Computed values

According to optPBE-vdW, tetragonal BaAuGa2Al in I-4m2 has an average volume per atom of 23.3 Å³ per atom.
According to SevenNet-l3i5 (machine-learned potential), MgZr4Cu in P4/mmm has an average volume per atom of 21.3 Å³ per atom.
At the r2SCAN meta-GGA level, cubic Sc2AlTl in Fm-3m shows an E_form of -0.36 eV atom⁻¹.
According to r2SCAN meta-GGA, HfNbRuZn in I4/mmm (+2.25% shear strain between [001] and [110]) (remark: without LO-TO splitting) has a maximum zone-center phonon frequency (no LO-TO splitting) of 218 cm^-1.
According to DFT (PBEsol), rhombohedral Ca2LaTaSe6 in R-3 (remark: doubtful) has an effective mass of electrons of 0.41 mₑ.
At the HSE06 hybrid DFT level, monoclinic Rb2Ra2O3 in C2/m shows a computed band-gap energy of 1.64 eV.
At the HSE06 hybrid DFT level, orthorhombic YRhC2 in Amm2 (-1% [010] uniaxial strain) shows a computed band-gap energy of 0.00 eV.
According to r2SCAN meta-GGA, Cs3KH4 in Cmmm has an average volume per atom of 30.0 Å³ per atom.